First-principles data

(2×1)-reconstructed silicon (100) surface with one fluorine atom bonded to each dimer atom, one impact of a neutral 15 eV Ar atom, incident along the normal, aimed at a point 0.1 Å from the highest atom, which is F, on a line that passes 0.11 Å from F 1.5 Å above the top and 0.60 Å from Si at the top, slab at 0 K | r²SCAN (remark: not checked against measurements; one trajectory, not a mean) | post-impact energy of the relaxed slab and all species leaving it, kinetic energy excluded, with respect to the original slab and the isolated projectile 3.79 eV
chlorinated monoclinic HfO2(-111), with 2.3 terminal Cl and 6.9 bridging Cl per nm², one impact of a neutral 25 eV Ar atom, incident along the normal, aimed at a point 0.1 Å from the highest atom, which is Cl, on a line that passes 0.07 Å from Cl 2.1 Å above the top and 0.70 Å from Hf 0.2 Å below the top, slab at 0 K | r²SCAN (remark: not checked against measurements; one trajectory, not a mean) | post-impact energy of the relaxed slab and all species leaving it, kinetic energy excluded, with respect to the original slab and the isolated projectile 1.76 eV